[r2SCAN with HSE06 band edges] CuBSeS (Cc), silicon substitutional on boron, in the growth that favours it most: formation energy with Fermi level at valence band top (charge +1) = 0.61 eV, formation energy with Fermi level at valence band top (charge 0) = 2.62 eV, formation energy with Fermi level at valence band top (charge -1) = 4.38 eV